{"formula": "Ba2CaTaO6 (010)", "sg": "C2/m, No. 12", "case": "t_film = 8.9 Å", "xc": "DFT-PBEsol", "mean distance to the nearest neighbour [Å]": 2.137, "distance between the film's outermost nuclei [Å]": 8.281, "shortest distance between two atoms [Å]": 1.885}
{"formula": "In2Al", "sg": "C2/c", "case": "(001) surface, 8.9 Å film", "xc": "PBEsol+D3(BJ)", "remark": "doubtful: it includes the strain energy of another functional's geometry", "surface energy [J/m2]": 0.91}
{"formula": "CuSbSF2", "sg": "Cmcm, No. 63", "xc": "DFT-r2SCAN", "volume [Å³/atom]": 17.1}
{"formula": "KAgO2", "sg": "Pmmm", "case": "neutral O vacancy, 32-atom cell, from the pure elements", "xc": "SevenNet-l3i5 (machine-learned potential)", "defect formation energy [eV]": 1.13}